{"compound": "C-terminated ζ-Fe2N-type ditungsten carbide (110) with a molybdenum(110) overlayer", "method": "r2SCAN+rVV10", "work of separation [J/m²]": 4.48, "effective work of adhesion min(W_sep, 2γ_metal) [J/m²]": 4.48, "wetting angle [degrees]": 70.8, "interfacial separation [angstrom]": 1.60}
{"compound": "copper dialuminide (110) (I4/mcm)/titanium dioxide (100) (P4_2/mnm)", "method": "r2SCAN+rVV10", "remark": "this method failed a lab check: work of separation", "work of separation [J/m²]": 1.36}
{"compound": "germanium selenide (100) (Pnma)/copper gallium oxide (01-12) (R-3m)", "method": "r2SCAN+rVV10", "work of separation [J/m²]": 0.543, "closest atomic contact across the interface [angstrom]": 2.75, "interfacial dipole [eV]": -0.192}
{"compound": "calcium chromate (110) (I4_1/amd)/gadolinium vanadate (110) (I4_1/amd), fit 2", "method": "r2SCAN+rVV10", "work of separation [J/m²]": 1.73, "closest atomic contact across the interface [angstrom]": 2.31, "interfacial dipole [eV]": -0.483}
{"compound": "P4/mmm MnGa(001) on Pm-3m KTaO3(100)", "method": "r2SCAN+rVV10", "remark": "this method failed a lab check: work of separation", "work of separation [J/m²]": 0.569}
{"compound": "sodium(110) (Im-3m)/ditungsten carbide (010) (Pbcn)", "method": "r2SCAN+rVV10", "work of separation [J/m²]": 1.92, "closest atomic contact across the interface [angstrom]": 2.50}
{"compound": "tantalum nitride (100) (Fm-3m)/boron nitride (110) (F-43m)", "method": "r2SCAN+rVV10", "remark": "this method failed a lab check: work of separation", "work of separation [J/m²]": 1.74}
{"compound": "P2/c InNbO4(010) on C2/c Ta2O5(110), fit 3", "method": "r2SCAN+rVV10", "work of separation [J/m²]": 1.23, "closest atomic contact across the interface [angstrom]": 2.03, "interfacial dipole [eV]": 0.102}